Simulation summary

bond cleavage in adsorbed SiI₃OH yielding SiI₂OH* + I* on the Mo/Si termination of tetragonal MoSi₂(110) was studied in rev-vdW-DF2 (remark: this method missed its lab check; the barrier may be too low, as DFT didn't follow the whole path), where its activation barrier from the adsorbed reactant equals 0.13 eV and its energy of the transition state relative to the gas-phase reactant equals -2.89 eV. asymmetric coincidence boundary in fcc Rh (Σ27, 35.4°, (1 4̄ 1)∥(1̄1 4̄ 5)) with an O interstitial (site ranked 18 of 146 by stability with a machine-learned interatomic potential (1 = most stable), 1.09 solute atoms/nm²) was studied in GGA-PBEsol (remark: not checked against measurements), where its segregation energy from its most stable site in bulk Rh (negative if bound) equals -1.64 eV. Within rev-vdW-DF2, the reaction Ir(EtCp)(cod)* + O* → Ir(cyclo[C(CHCH3)CHCHCHCH])(cod)* + OH* on Ir(111) precovered with 5.0 O per nm² (1.61 nm² cell, cod: 1,5-cyclooctadiene) (remark: this method missed its lab check on clean surfaces' barriers) is found to have an activation barrier from the separately adsorbed reactants of 1.11 eV. A vacancy of Hf in HfSiO4 (space group I41/amd) (net spin 1 μB at charge -1 and 0 μB at charge -2) was studied in HISS (remark: one charge is never the lowest (negative U); this method missed its lab check), where its transition level above valence band (-1/-2) equals 2.22 eV and its transition level below conduction band (-1/-2) equals 5.99 eV. Within B2GP-PLYP-D3(BJ)//ωB97X-D3(BJ), the gas-phase dissociative electron attachment e⁻ + LaH(NHMe)2 → La(NHMe)2⁻ + H (remark: not checked against measurements) is found to have a thermochemical threshold energy at 0 K of 2.16 eV. gaseous InMe2(OiPr)⁻ (doublet, anion of: isopropoxodimethylindium) was studied in ωB97X-D3(BJ), where its Hirshfeld spin population on the isopropoxo ligand equals 0.07. Within DD-r2SCAN, K incorporated on the Ga sublattice in gallium nitride (total magnetization (μB): 0 for q = +2, 1 for q = +1) (remark: the spin is unsure; may be a broken-symmetry spin state; such barriers missed their lab check, and real ones can be far lower) is found to have a classical capture barrier from the configuration-coordinate curves (hole capture at charge +1) of 0.00 eV and a Marcus capture barrier (hole capture at charge +1) of 0.00 eV. Interstitial H (charge 0; as H on metal; nearest metals Zn at 1.8 Å, In at 2.0 Å, In at 2.7 Å, Zn at 2.9 Å and Zn at 3.6 Å) in amorphous multicomponent oxide with In, Ga and Zn cations in a mole ratio of 5:1:3 was studied in HSE06 on r2SCAN geometries (remark: not checked against measurements; a learned potential made the glass; the structure isn't a minimum in HSE06; this form is never the stable one in HSE06), where its standard deviation of the whole ESR pattern from In, Ga and H hyperfine splittings equals 21.3 mT, its standard deviation of the whole ESR pattern from In, Ga and H hyperfine splittings (without the nucleus that adds most) equals 15.5 mT and its participation ratio of the spin (as a share of a cell of about 170 atoms) equals 0.040. Within RPBE//rev-vdW-DF2, RuI3 (space group Pmmn) (remark: not checked against measurements) is found to have a formation energy (from solid Ru and I₂ gas) of -0.06 eV per atom. Within PBEsol on rescaled r2SCAN geometries, an additional F atom in a-TiSi (single cell, lowest-energy site, Ti neighbors at 2.05, 2.15, 2.16 and 2.24 Å, no ZPE) (remark: not checked against measurements; a learned potential made the glass) is found to have a solution energy at the most stable site (per atom, from F2 gas) of -3.00 eV. one N dopant at a first-layer Mo lattice site of the Mo(100) slab (optimized geometry has N off its nominal site) was studied in BEEF-vdW on rescaled rev-vdW-DF2 geometries (remark: the same calculation in rev-vdW-DF2 missed its lab check on pure metals; metastable, as the impurity lies lower away from the site), where its substitution energy (N taken from gaseous NH3 minus 3/2 H2, Mo returned to solid Mo) equals -0.27 eV and its segregation energy (from the like site 4.6 Å deep, negative if this site is favored) equals -2.92 eV. One Ne atom in TiO₂ glass (lowest-energy interstitial site of one cell, centre 2.27 Å from the nearest pristine host atom, shortest contact with the host Ne···O 2.43 Å) was studied in rev-vdW-DF2 on r2SCAN+rVV10 geometries (remark: not checked against measurements; a learned potential made the glass), where its solution energy (from the free gas, negative if bound) equals 0.40 eV. wurtzite Al0.67Sc0.33N with Ca on 12.5% of the cation sites and compensating vacancies on 4.17% of the N sites (stress-free, one quasi-random Al26Sc16Ca6N46 cell) was studied in r2SCAN+rVV10, where its volume per cation site equals 24.27 Å³, its c/a ratio equals 1.448 and its mean internal parameter u equals 0.4234. the gas-phase dissociative electron attachment e⁻ + NbH4 → NbH3 + H⁻ was studied in B2GP-PLYP-D3(BJ)//ωB97X-D3(BJ) (remark: not checked against measurements; a structure keeps a stray imaginary mode), where its thermochemical threshold energy at 0 K equals 2.19 eV. Within RPBE//rev-vdW-DF2, N₂O(ads) on CO-precovered Ru(0001) with a CO areal density of 7.9 × 10^14 cm⁻² (supercell area of 1.02 nm²) (remark: the same calculation in rev-vdW-DF2 missed its lab check on clean surfaces; an adsorbed state may be short-lived) is found to have a change in adsorption energy from the clean surface (positive if weaker) of 0.89 eV. the gas-phase dissociative ionization e⁻ + LaCl2(OMe) → LaCl2⁺ + OCH3 + 2 e⁻ was studied in PBE0-D3(BJ)//ωB97X-D3(BJ) (remark: not checked against measurements), where its thermochemical threshold energy at 0 K equals 10.71 eV. the gas-phase ligand exchange Ni(acac)2 + AlH3 → NiH(acac) + AlH2(acac) (acac: acetylacetonate) was studied in ωB97X-D3(BJ), where its Ni-H distance (new bond in the first product) equals 1.53 Å, its Ni-H Mayer bond order (new bond in the first product) equals 0.98, its Hirshfeld charge on the Ni in the first product equals 0.32 e, its Al-O distance (new bond in the second product) equals 1.84 Å, its Al-O Mayer bond order (new bond in the second product) equals 1.38 and its Hirshfeld charge on the Al in the second product equals 0.41 e. One CO molecule in amorphous SiO₂ (low density) (lowest-energy interstitial site of one cell, centre 3.05 Å from the nearest pristine host atom, shortest contact with the host C···O 2.93 Å) was studied in r2SCAN on r2SCAN+rVV10 geometries (remark: not checked against measurements; the glass is a bond-switching model), where its solution energy (from the free gas, negative if bound) equals -0.07 eV. An O atom (neighbours Ga at 1.83 Å (which has 4 O), Ga at 1.88 Å (3 O), Zn at 2.09 Å (4 O); 2.89 Å from the defect) at an O vacancy (charge +1; the missing O was bonded to 3 Ga; nearest metals Ga at 1.6 Å, Ga at 2.3 Å, Ga at 2.5 Å, Ga at 2.9 Å and Ga at 3.3 Å) in amorphous GaZnO_x (Ga/Zn = 5/1) was studied in HSE06 on r2SCAN geometries (remark: a learned potential made the glass; it may ionize in a larger cell; this form is never the stable one in HSE06), where its net s spin on the atom (in its PAW sphere) equals 0.008 electrons and its net p spin on the atom (in its PAW sphere) equals 0.052 electrons. Within DLPNO-CCSD(T)/CBS//B3LYP-D4 plus ωB97M-V/SMD solvation with no outer waters and a literature proton hydration energy, the aqueous equilibrium [GeCl2(OH)2(H2O)] + Cl⁻ + H⁺ ⇌ [GeCl3(OH)] + 2 H2O (remark: not checked against measurements, and ωB97M-V/SMD's mean absolute error on binding constants is 8.1 log units) is found to have a log10 of the equilibrium constant at 25 °C of 8.9. An O atom (neighbours Zn at 2.02 Å (which has 4 O), In at 2.10 Å (5 O), In at 2.32 Å (6 O), In at 2.57 Å (7 O); 2.91 Å from the defect) at an O vacancy (charge +1; the missing O was bonded to 2 In and 1 Ga; nearest metals Ga at 1.9 Å, In at 2.2 Å, In at 2.6 Å, In at 3.5 Å and In at 3.7 Å) in amorphous multicomponent oxide with In, Ga and Zn cations in a mole ratio of 3:1:1 was studied in r²SCAN (remark: a learned potential made the glass; it may ionize in a larger cell; this form is never the stable one in HSE06), where its net s spin on the atom (in its PAW sphere) equals 0.006 electrons and its net p spin on the atom (in its PAW sphere) equals 0.032 electrons. atomic F adsorbed on Al-terminated RuAl(100) precovered with 11.2 F per nm² (supercell area of 1.07 nm²) was studied in optB88-vdW//rev-vdW-DF2 (remark: the same calculation in rev-vdW-DF2 missed its lab check on clean surfaces; the surface itself rearranges; the layer rearranges into a higher form than its reference, and a lower one may exist), where its adsorption energy (negative if bound) equals -5.09 eV and its change in adsorption energy from the clean surface (positive if weaker) equals 0.88 eV. Within HSE06 on r2SCAN+rVV10 geometries, a freestanding HfO₂ membrane with (100) faces and 6 cation layers, derived from the polar oIII polymorph (Pca2_1) (polar c axis, coverage of 2 H₂O per 25 Å² on each face) (remark: not checked against measurements) is found to have an energy relative to the bulk monoclinic (P21/c) phase and free H2O at 0 K of 77.6 meV per cation and an energy of the crystal that it was cut from relative to the bulk monoclinic (P21/c) phase of 72.4 meV per cation. Within r2SCAN with semicore states, a Ga atom (bonded to 5 O at 1.81 to 2.22 Å) in amorphous InGaO_x (In/Ga = 1/5) (defect-free, melt-quenched sample 2) (remark: such values missed their lab check; a learned potential made the glass) is found to have a quadrupole coupling C_Q of ⁷¹Ga of 27.4 MHz.